Task: estimate the r2SCAN meta-GGA result for Li2CuF6 (Pnnm).
Answer: magnetic moment 0.00 μB/atom

Q: What does r2SCAN meta-GGA give for CaAuSi (Imm2)?
A: The plasma frequency is 3.74 eV, the rms Fermi velocity is 6.08 ×10⁵ m/s, the resistivity times mean free path is 23.2 ×10⁻¹⁶ Ω m², the lowest plasma frequency is 3.54 eV, the highest plasma frequency is 3.87 eV and the resistivity times mean free path along best axis is 18.5 ×10⁻¹⁶ Ω m².

Task: estimate the r²SCAN+rVV10 shifted to the HSE06 gap result for Li<sub>2</sub>SnI<sub>6</sub> (P-31m).
Answer: refractive index at long wavelengths 2.30, electronic permittivity 5.28, refractive index at 589 nm 2.56, birefringence at long wavelengths 0.092, birefringence at 589 nm 0.344 and onset of direct absorption at 1 per μm 1.57 eV

Task: estimate the r²SCAN+rVV10 result for C<sub>4</sub>H<sub>10</sub>Cu<sub>2</sub>I<sub>2</sub>N<sub>2</sub> (C2/c).
Answer: distance to the next valence band 0.09 eV

Q: What does r2SCAN meta-GGA give for Mg<sub>2</sub>AgGa<sub>2</sub>Al<sub>2</sub> (C2/m)?
A: The formation energy is -0.01 eV/atom.

Q: What does r2SCAN meta-GGA give for ordered Hf<sub>0.5</sub>Zr<sub>0.5</sub>P (P6<sub>3</sub>mc)?
A: The nearest neighbours (Hf–P) is 2.56 Å and the nearest neighbours (Zr–P) is 2.59 Å.

Q: What does r²SCAN+rVV10 give for BaSrCa<sub>2</sub>Te<sub>4</sub> (P2/m)?
A: The electron density of states mass is 0.67 m_e, the effective density of conduction states at 300 K is 1.4e+19 per cm³, the distance to the next conduction band is 0.04 eV, the hole mass is 0.62 m_e, the hole density of states mass is 0.70 m_e and the effective density of valence states at 300 K is 1.5e+19 per cm³.

Q: What does r2SCAN meta-GGA give for Ca<sub>2</sub>B<sub>6</sub>O<sub>11</sub> (P2<sub>1</sub>/c)?
A: The bulk modulus is 99 GPa.

Task: estimate the r²SCAN+rVV10 shifted to the HSE06 gap result for Na5Br4Cl (Immm).
Answer: onset of direct absorption at 1 per μm 5.62 eV, computed onset above band gap 0.09 eV, onset of direct absorption at 10 per μm 6.41 eV, direct absorption at 589 nm 0.00 per μm and efficiency of an ideal solar cell 0.5 μm thick by direct absorption 0.0 %

Q: What does r2SCAN meta-GGA give for BaFe<sub>2</sub>GeN<sub>2</sub> (P2<sub>1</sub>/m)?
A: The largest spin moment within a sphere is 1.40 μB.

Task: estimate the r2SCAN meta-GGA result for CaCd<sub>2</sub> (Imma).
Answer: states at the Fermi level 0.56 per eV per atom

Q: What does r²SCAN+U give for Li<sub>2</sub>MnV(P<sub>2</sub>O<sub>7</sub>)<sub>2</sub> (P1)?
A: The electron mass (at 5° from [11−1]) is 19 m_e and the electron mass (at 31° from the normal to the bc plane) is 32 m_e.

Task: estimate the HSE06 hybrid DFT result for C<sub>24</sub>H<sub>24</sub>Cl<sub>2</sub>CuN<sub>8</sub>O<sub>10</sub> (P-1).
Answer: computed least direct gap 3.37 eV

Task: estimate the HSE06 hybrid DFT result for LiAlSi2O6·H2O (P1).
Answer: computed band gap 6.84 eV

Task: estimate the r2SCAN meta-GGA result for Ca2Rh3PtSn4 (P-4m2).
Answer: colour CIELAB (L*) 78, colour CIELAB (a*) 3, colour CIELAB (b*) 9 and colour CIELAB (C*) 9

Task: estimate the r²SCAN shifted to the HSE06 gap result for hexagonal La<sub>2</sub>O<sub>2</sub>S.
Answer: onset of direct absorption at 1 per μm 4.63 eV, computed onset above band gap 0.52 eV, onset of direct absorption at 10 per μm 4.87 eV, direct absorption at 589 nm 0.00 per μm and efficiency of an ideal solar cell 0.5 μm thick by direct absorption 0.0 %